crystal	system	theory	remark	result
amorphous oxide with a metal composition of In:Ga:Zn = 5:1:6	Zn atom (bonded to 4 O; 3.29 Å from the defect) at an O vacancy holding one H (charge +1; as H on metal; the missing O was bonded to 3 In and 1 Zn; nearest metals Zn at 2.0 Å, In at 2.3 Å, In at 2.4 Å, In at 2.8 Å and In at 2.8 Å)	r²SCAN	such values missed their lab check; a learned potential made the glass	⁶⁷Zn quadrupolar coupling constant C_Q 20.3 MHz; EFG asymmetry parameter η 0.69
a-Ga-Zn-O (cation ratio Ga:Zn = 1:5)	Zn atom (neighbours O at 1.88, 1.89 and 1.93 Å; nearest metal Zn at 2.64 Å; 2.19 Å from the defect) at an O vacancy (charge +2; the missing O was bonded to 1 Ga and 2 Zn; nearest metals Zn at 2.2 Å, Zn at 2.3 Å, Ga at 2.7 Å, Ga at 3.1 Å and Zn at 3.3 Å)	LAK on r²SCAN geometries	such values missed their lab check; a learned potential made the glass; includes a lasting rearrangement of the glass	⁶⁷Zn quadrupolar coupling constant C_Q 53.8 MHz; EFG asymmetry parameter η 0.04
a-In-Zn-O (cation ratio In:Zn = 2:1)	Zn atom (neighbours O at 1.92, 1.96, 2.00, 2.17 and 2.43 Å; nearest metal Zn at 2.92 Å; 2.42 Å from the defect) at interstitial H (charge +1; as a hydroxyl; nearest metals Zn at 2.4 Å, Zn at 2.5 Å, In at 2.6 Å, Zn at 2.6 Å and Zn at 3.0 Å)	HSE06 on r²SCAN geometries	such values missed their lab check; a learned potential made the glass	⁶⁷Zn quadrupolar coupling constant C_Q 33.5 MHz; EFG asymmetry parameter η 0.52
a-In-Zn-O (cation ratio In:Zn = 1:3)	Zn atom (bonded to 4 O; 2.51 Å from the defect) at an O vacancy holding one H (charge +1; as H on metal; the missing O was bonded to 1 In and 3 Zn; nearest metals Zn at 1.8 Å, In at 2.1 Å, Zn at 2.5 Å, Zn at 2.6 Å and Zn at 2.9 Å)	HSE06 on r²SCAN geometries	such values missed their lab check; a learned potential made the glass; the sign means little, as η is near 1	⁶⁷Zn quadrupolar coupling constant C_Q -27.3 MHz
amorphous oxide with a metal composition of In:Ga:Zn = 3:2:1	Zn atom (bonded to 4 O; 3.90 Å from the defect) at an O vacancy holding one H (charge -1; as H on metal; the missing O was bonded to 1 In, 1 Ga and 1 Zn; nearest metals Zn at 1.9 Å, Ga at 1.9 Å, In at 2.2 Å, Ga at 3.2 Å and In at 3.7 Å)	HSE06 on r²SCAN geometries	such values missed their lab check; a learned potential made the glass; metals trap two of the electrons, and in HSE06 such forms are almost never as stable as charge +1	⁶⁷Zn quadrupolar coupling constant C_Q 20.3 MHz
amorphous oxide with a metal composition of In:Ga:Zn = 1:2:1	Zn atom (bonded to 4 O; 2.60 Å from the defect) at interstitial H (charge -1; as H on metal; nearest metals Ga at 1.6 Å, Zn at 2.6 Å, Ga at 2.8 Å, Zn at 2.9 Å and In at 3.0 Å)	HSE06 on r²SCAN geometries	such values missed their lab check; a learned potential made the glass; usually not the lowest form at this charge; includes a lasting rearrangement of the glass	⁶⁷Zn quadrupolar coupling constant C_Q -14.3 MHz
a-In-Zn-O (cation ratio In:Zn = 1:2)	Zn atom (bonded to 4 O; 3.70 Å from the defect) at an O vacancy with one H 3.9 Å away (charge -1; as H on metal; the missing O was bonded to 1 In and 3 Zn; the metals nearest to the vacant site are In at 1.7 Å, Zn at 1.8 Å, In at 2.4 Å, In at 2.5 Å and Zn at 3.2 Å)	HSE06 on r²SCAN geometries	such values missed their lab check; a learned potential made the glass; it may ionize in a larger cell; metals trap two of the electrons, and in HSE06 such forms are almost never as stable as charge +1; includes a lasting rearrangement of the glass; the sign means little, as η is near 1	⁶⁷Zn quadrupolar coupling constant C_Q -17.3 MHz
a-Ga-Zn-O (cation ratio Ga:Zn = 1:2)	Zn atom (bonded to 5 O at 1.94 to 2.40 Å), non-defective cell, melt-quench realization 3	r²SCAN with semicore states	such values missed their lab check; a learned potential made the glass	⁶⁷Zn quadrupolar coupling constant C_Q -22.8 MHz
amorphous In-Ga-Zn oxide (In:Ga:Zn = 1:3:6)	Zn atom (bonded to 4 O; 2.81 Å from the defect) at an O vacancy (charge +2; the missing O was bonded to 1 Ga and 3 Zn; nearest metals Zn at 1.7 Å, Ga at 2.3 Å, Ga at 2.6 Å, Zn at 2.8 Å and Zn at 2.8 Å)	r²SCAN	such values missed their lab check; a learned potential made the glass; includes a lasting rearrangement of the glass; the sign means little, as η is near 1	⁶⁷Zn quadrupolar coupling constant C_Q 27.4 MHz; EFG asymmetry parameter η 0.98
amorphous oxide with a metal composition of In:Ga:Zn = 2:1:3	Zn atom (bonded to 4 O; 3.72 Å from the defect) at interstitial H (charge +1; as a hydroxyl; nearest metals Zn at 2.2 Å, Zn at 2.4 Å, Zn at 2.4 Å, Zn at 2.5 Å and Zn at 3.2 Å)	LAK on r²SCAN geometries	such values missed their lab check; a learned potential made the glass; includes a lasting rearrangement of the glass	⁶⁷Zn quadrupolar coupling constant C_Q 22.4 MHz
amorphous oxide with a metal composition of In:Ga:Zn = 1:1:4	Zn atom (bonded to 4 O; 2.51 Å from the defect) at an O vacancy holding one H (charge -1; as H on metal; the missing O was bonded to 1 In and 2 Zn; nearest metals Zn at 1.6 Å, Zn at 1.8 Å, In at 1.8 Å, In at 2.8 Å and Zn at 2.8 Å)	LAK on r²SCAN geometries	such values missed their lab check; a learned potential made the glass; metals trap two of the electrons, and in HSE06 such forms are almost never as stable as charge +1	⁶⁷Zn quadrupolar coupling constant C_Q -18.8 MHz
amorphous oxide with a metal composition of In:Ga:Zn = 1:3:2	Zn atom (bonded to 4 O; 2.42 Å from the defect) at interstitial H (charge -1; as a hydroxyl; nearest metals Zn at 2.3 Å, Zn at 2.4 Å, Ga at 2.6 Å, In at 2.6 Å and In at 3.0 Å)	r²SCAN	such values missed their lab check; a learned potential made the glass; metals trap two of the electrons, and in HSE06 such forms are almost never as stable as charge +1	⁶⁷Zn quadrupolar coupling constant C_Q -33.1 MHz; EFG asymmetry parameter η 0.79
a-In-Zn-O (cation ratio In:Zn = 1:5)	Zn atom (neighbours O at 1.94, 2.02, 2.03 and 2.15 Å; nearest metal Zn at 2.84 Å; 2.38 Å from the defect) at interstitial H (charge +1; as a hydroxyl; nearest metals Zn at 2.2 Å, Zn at 2.4 Å, Zn at 2.6 Å, Zn at 2.7 Å and In at 2.8 Å)	LAK on r²SCAN geometries	such values missed their lab check; a learned potential made the glass	⁶⁷Zn quadrupolar coupling constant C_Q 19.1 MHz; EFG asymmetry parameter η 0.42
a-Ga-Zn-O (cation ratio Ga:Zn = 1:1)	Zn atom (bonded to 4 O; 3.20 Å from the defect) at interstitial H (charge +1; as a hydroxyl; nearest metals Ga at 2.4 Å, Zn at 2.6 Å, Zn at 2.6 Å, Ga at 2.6 Å and Zn at 2.7 Å)	r²SCAN	such values missed their lab check; a learned potential made the glass	⁶⁷Zn quadrupolar coupling constant C_Q 22.0 MHz; EFG asymmetry parameter η 0.40
a-Ga-Zn-O (cation ratio Ga:Zn = 2:1)	Zn atom (neighbours O at 1.93, 1.96 and 2.00 Å; H at 1.65 Å; nearest metal Ga at 2.81 Å; 1.65 Å from the defect) at interstitial H (charge -1; as H on metal; nearest metals Zn at 1.7 Å, Ga at 1.7 Å, Ga at 2.8 Å, Ga at 3.0 Å and Ga at 3.4 Å)	r²SCAN	such values missed their lab check; a learned potential made the glass; usually not the lowest form at this charge	⁶⁷Zn quadrupolar coupling constant C_Q 12.0 MHz; EFG asymmetry parameter η 0.77
amorphous In-Ga-Zn oxide (In:Ga:Zn = 1:1:2)	Zn atom (neighbours O at 1.92, 2.00 and 2.05 Å; H at 1.69 Å; nearest metal Zn at 3.03 Å; 1.69 Å from the defect) at an O vacancy holding one H (charge +1; as H on metal; the missing O was bonded to 1 Ga and 3 Zn; nearest metals Zn at 1.8 Å, Zn at 1.8 Å, Zn at 2.2 Å, Ga at 2.7 Å and Zn at 3.3 Å)	HSE06 on r²SCAN geometries	such values missed their lab check; a learned potential made the glass; the sign means little, as η is near 1	⁶⁷Zn quadrupolar coupling constant C_Q -13.3 MHz; EFG asymmetry parameter η 0.97
a-In-Zn-O (cation ratio In:Zn = 1:1)	Zn atom (bonded to 4 O; 2.66 Å from the defect) at an O vacancy holding one H (charge +1; as H on metal; the missing O was bonded to 3 In; nearest metals In at 1.9 Å, In at 2.3 Å, In at 2.6 Å, Zn at 3.3 Å and Zn at 3.3 Å)	HSE06 on r²SCAN geometries	such values missed their lab check; a learned potential made the glass; includes a lasting rearrangement of the glass	⁶⁷Zn quadrupolar coupling constant C_Q 22.2 MHz
amorphous oxide with a metal composition of In:Ga:Zn = 1:4:1	Zn atom (bonded to 5 O; 3.99 Å from the defect) at an O vacancy (charge 0; the missing O was bonded to 3 Ga and 1 Zn; nearest metals Ga at 1.4 Å, Ga at 1.8 Å, Ga at 2.4 Å, Zn at 2.5 Å and Ga at 3.7 Å)	r²SCAN	such values missed their lab check; a learned potential made the glass	⁶⁷Zn quadrupolar coupling constant C_Q 16.1 MHz; EFG asymmetry parameter η 0.85
amorphous oxide with a metal composition of In:Ga:Zn = 5:1:3	Zn atom (neighbours O at 1.95, 1.95 and 2.03 Å; H at 1.63 Å; nearest metal Zn at 2.70 Å; 1.63 Å from the defect) at an O vacancy holding one H (charge +1; as H on metal; the missing O was bonded to 2 In and 2 Zn; nearest metals Zn at 1.9 Å, Zn at 2.0 Å, In at 2.2 Å, In at 2.4 Å and Ga at 3.3 Å)	HSE06 on r²SCAN geometries	such values missed their lab check; a learned potential made the glass	⁶⁷Zn quadrupolar coupling constant C_Q -18.2 MHz; EFG asymmetry parameter η 0.60